## Hf1 Mg2 N4 Ti1 in P2/m, no. 10
LDA results
calculated direct band gap: 0.549 eV

## ZnNS3 in C2/m
HSE06+D3(BJ) results
remark: doubtful
calculated direct band gap: 0.968 eV

## C5N4 in R3c, at 0.5 GPa
LC-ωPBE results
calculated direct band gap: 13.53 eV

## Al3 As2 Sb1 in P6$_3$mc, no. 186
PBEsol results
calculated direct band gap: 0.681 eV

## Be1 Hg1 Mg1 S3 in Imm2, no. 44, -4.5% (001) biaxial strain
HSEsol+SOC results
calculated direct band gap: 2.519 eV
strain-induced change in total energy: 22.24 meV atom⁻¹
mean in-plane stress σ$_∥$ (positive = tensile): -4.176 GPa

## C1 Si7 in P$\bar{4}$m2, no. 115, -0.5% (001) biaxial strain
HSE06 results
remark: doubtful
calculated direct band gap: 0.279 eV

## NaK2Br3 in I4/mmm, on the lattice of NaK2Cl3
LDA results
calculated direct band gap: 4.765 eV

## I2 O2 Sr2 Zn1 in C2/m, no. 12
DD-PBE0 results
calculated direct band gap: 5.058 eV

## rock-salt CaO, +0.8% (111) biaxial strain
r²SCAN+D3(BJ)-ATM results
calculated direct band gap: 4.554 eV
observed: unstrained CaO (NaCl structure, Fm-3m): smallest direct gap = 6.88 eV (2 K, at X)

## Hg1 Li2 Se4 Si1 in I$\bar{4}$2m, no. 121
HSE06 results
calculated direct band gap: 2.300 eV

## Cd3 Hg1 S2 Te2 in P3m1, no. 156, cell parameters taken from HgZn$_3$S$_2$Te$_2$
HSEsol results
calculated direct band gap: 0.539 eV

## O8 Pb6 Si1 in F$\bar{4}$3m, no. 216
sX-LDA results
calculated direct band gap: 3.048 eV